r2SCAN meta-GGA gives Ba3CS (R3m) a volume of 39.7 Å^3/atom.
r2SCAN+rVV10 gives TaAgSb2S6 (Pbcn) a volume of 22.0 Å^3/atom.
r2SCAN meta-GGA gives KGeSe3 (Cc) a volume of 30.9 Å^3/atom.
r2SCAN meta-GGA gives LiB2O2N (I-4m2) a volume of 6.7 Å^3/atom.
r2SCAN meta-GGA gives AgSbSe (P21/c) a volume of 25.5 Å^3/atom.
vdW-DF3-opt2 gives Sn4Se7 (C2) a volume of 27.2 Å^3/atom.
r2SCAN meta-GGA gives V2La2Ge3 (Pm) a volume of 21.6 Å^3/atom.
r2SCAN+U predicts that CrAuF3 (P-1) has a volume of 13.0 Å^3/atom.
r2SCAN meta-GGA gives HfGa2O5 (P6_3/mmc) a volume of 11.7 Å^3/atom.
r2SCAN meta-GGA predicts that Sc3InN4 (P4mm) has a volume of 14.3 Å^3/atom.
r2SCAN+rVV10 gives Ga3AgMgSb4 (P-43m) a volume of 28.1 Å^3/atom.
HSEsol predicts that Li5CsTe3 (P4_2/mnm) (ISPIN = 1) has a volume of 26.9 Å^3/atom.
r2SCAN+rVV10 predicts that Zn3CrP4 (C2/m) has a volume of 15.5 Å^3/atom.
r2SCAN meta-GGA predicts that Fe2Tb2Si2C (C2/m) has a volume of 15.8 Å^3/atom.
r2SCAN meta-GGA predicts that Pd2C (C2/m) has a volume of 13.2 Å^3/atom.
r2SCAN+rVV10 gives Sc2Mg3Te6 (Cm) a volume of 31.1 Å^3/atom.
r2SCAN+rVV10 predicts that IrBiO3 (Fd-3m) has a volume of 13.2 Å^3/atom.
r2SCAN meta-GGA predicts that GaVTi2 (P-6m2) has a volume of 15.7 Å^3/atom.
r2SCAN meta-GGA gives AlZn2CuTe4 (I-42m) a volume of 28.0 Å^3/atom.
r2SCAN+rVV10 predicts that Cu2AgPO4 (P-1) has a volume of 11.8 Å^3/atom.
r2SCAN meta-GGA gives Sn2InCo (Cmmm) a volume of 21.5 Å^3/atom.
HSE06 hybrid DFT gives Be3(BO3)(CO3)(OH) (P2_1) a volume of 10.9 Å^3/atom.
r2SCAN+rVV10 gives Bi2Be3P4 (Pna2_1) a volume of 19.9 Å^3/atom.
r2SCAN meta-GGA predicts that In5ScO4 (P-3) has a volume of 17.1 Å^3/atom.
r2SCAN meta-GGA gives Ga4Ir3Fe6Mn3 (Cm) a volume of 13.0 Å^3/atom.
r2SCAN+rVV10 predicts that TiMg3ScSb4 (C2/c) (ISPIN = 1) has a volume of 23.7 Å^3/atom.
r2SCAN meta-GGA gives IrSc2SrO6 (P2_1/c) a volume of 12.4 Å^3/atom.
r2SCAN meta-GGA predicts that AlMn2C (R-3m) has a volume of 11.3 Å^3/atom.
r2SCAN meta-GGA predicts that AlPbF7 (P2_1) has a volume of 12.0 Å^3/atom.
r2SCAN meta-GGA gives Be3NiO (P-4m2) a volume of 7.9 Å^3/atom.
r2SCAN meta-GGA gives Al3Fe4Ge (I4/mmm) a volume of 12.6 Å^3/atom.
r2SCAN meta-GGA gives TaTiN3 (Amm2) a volume of 12.2 Å^3/atom.